DFT results

compound, case, functional, remark, Fermi contact term for ⁶⁹Ga [MHz], Ga-69 dipolar hyperfine constant A_dip (A∥ = A_iso + 2A_dip) [MHz]
alpha-GaN, "Tc replacing Ga, charge +2, spin 1, about C3v symmetry, nucleus: Ga with 4 N at 1.92 to 2.04 Å, 3.21 Å from the atom with the most spin, mean of 3 alike", r²SCAN on HSE06 geometries, the isotropic part lacks core polarization; in a test radical the isotropic part was over 25% off the all-electron value, 39.7, 3.55